DFT (r2SCAN) gives the (0001) surface plane of C1 O1 Zr2 in R$\bar{3}$m, no. 166 an E$_{surf}$ of 1.39 J/m².
DFT (PBEsol) gives the (100) surface plane of Bi1 O3 Y3 in C2/m, no. 12 an E$_{surf}$ of 0.74 J/m².
DFT (r2SCAN) gives the (10$\bar{1}$) surface plane of Mg6 S5 Se1 in C2/m, no. 12 an E$_{surf}$ of 0.47 J/m².
DFT (r2SCAN) predicts that the (130) surface plane of Nb1 O4 Rh1 in Pbcn, no. 60 has an E$_{surf}$ of 1.51 J/m².
DFT (r2SCAN) gives the (010) surface plane of Co1 Cu4 Ge1 in P2$_{1}$/m, no. 11 an E$_{surf}$ of 1.35 J/m².
r²SCAN+U predicts that the (112) surface plane of Ba1 La2 Mn1 O5 in I4/mcm, no. 140 (alternate slab termination) (remark: may be polar) has an E$_{surf}$ of 1.17 J/m².
DFT (r2SCAN) gives the (011) surface plane of As1 Pd6 Si1 in Pmc2$_{1}$, no. 26 an E$_{surf}$ of 1.34 J/m².
DFT (r2SCAN) predicts that the (041) surface plane of Ge1 Ho1 Sn1 in Cmcm, no. 63 has an E$_{surf}$ of 0.82 J/m².
DFT (r2SCAN) predicts that the (111) surface plane of Ge1 O8 Si3 in Cc, no. 9 (remark: may be polar) has an E$_{surf}$ of 2.15 J/m².
DFT (r2SCAN) gives the (023) surface plane of O3 Rh1 Y1 in Cmcm, no. 63 (remark: may be polar) an E$_{surf}$ of 1.91 J/m².
DFT (r2SCAN) predicts that the (101) surface of CaNiGe3 in I4mm (no spin) has an E$_{surf}$ of 0.92 J/m².
DFT (r2SCAN) gives the (101) surface of BiScO4 in P2/c an E$_{surf}$ of 1.06 J/m².
DFT (r2SCAN) gives the (101) surface plane of Cr1 Si1 Tb1 in Pnma, no. 62 an E$_{surf}$ of 1.31 J/m².
DFT (r2SCAN) gives the (011) surface of Ag15Mg8InGe8Se32 in P2 an E$_{surf}$ of 0.39 J/m².
r²SCAN+D4 predicts that the (001) surface plane of C7 La1 in C2/m, no. 12 has an E$_{surf}$ of 0.22 J/m².
r²SCAN+rVV10 predicts that the (100) surface of Mg22SnTe24 in Amm2 has an E$_{surf}$ of 0.41 J/m².
DFT (r2SCAN) predicts that the (11-21) surface of Ta6MoN7 in P-62m has an E$_{surf}$ of 2.62 J/m².
DFT (PBEsol) predicts that the (110) surface plane of Be2 Er1 Rh3 in Imma, no. 74 has an E$_{surf}$ of 2.21 J/m².
r²SCAN+rVV10 gives the (11-1) surface of K3NaSn2S6 in C2/m an E$_{surf}$ of 0.35 J/m².
r²SCAN+rVV10 predicts that the (10$\bar{1}$1) surface plane of Cd(OH)F (cadmium hydroxide fluoride) in R3m, no. 160 has an E$_{surf}$ of 0.74 J/m².
DFT (r2SCAN) gives the (411) surface plane of tetragonal Nb$_{5}$Ge$_{3}$ an E$_{surf}$ of 2.15 J/m².
r²SCAN+rVV10 predicts that the (001) surface plane of Cu1 In1 S6 Zr2 in P2$_{1}$/m, no. 11 has an E$_{surf}$ of 0.32 J/m².
DFT (r2SCAN) predicts that the (100) surface plane of Ca1 Na1 O4 Sb1 in P4$_{1}$22, no. 91 has an E$_{surf}$ of 1.04 J/m².
DFT (r2SCAN) gives the (001) surface plane of C1 Ca2 O4 in Pnma, no. 62 an E$_{surf}$ of 0.79 J/m².
DFT (r2SCAN) predicts that the (101) surface plane of ZnTiN$_{2}$ (zinc titanium nitride) in P$\bar{4}$m2, no. 115 has an E$_{surf}$ of 1.93 J/m².
DFT (r2SCAN) predicts that the (010) surface of Pb5Zr2Ti3O15 in Pmm2 has an E$_{surf}$ of 0.74 J/m².
DFT (r2SCAN) gives the (0001) surface plane of K2 S9 Sc6 in P$\bar{3}$1m, no. 162 an E$_{surf}$ of 0.36 J/m².
r²SCAN+rVV10 gives the (01-12) surface of Ba4NiO6 in R-3c (no spin) an E$_{surf}$ of 1.00 J/m².
r²SCAN+D4 predicts that the (0001) surface of GaSCl in P3c1 has an E$_{surf}$ of 0.13 J/m².
DFT (r2SCAN) predicts that the (100) surface plane of Ca1 Cs2 O4 Si1 in Pca2$_{1}$, no. 29 has an E$_{surf}$ of 0.70 J/m².
DFT (r2SCAN) gives the (110) surface plane of ordered inverse spinel Mg$_{2}$MnO$_{4}$ an E$_{surf}$ of 1.21 J/m².
DFT (PBEsol) gives the (11$\bar{2}$0) surface plane of Tc1 Ti1 Zr1 in P3m1, no. 156 an E$_{surf}$ of 2.17 J/m².